WPtS3Te in P3m1, trigonal, on the lattice of VPtS3Te by LDA -> theoretical energy gap 0.00 eV
In4AlP4Sb in Imm2 by GFN1-xTB (tight binding) (remark: without LO-TO splitting) -> highest optical phonon frequency at Γ 368 cm-1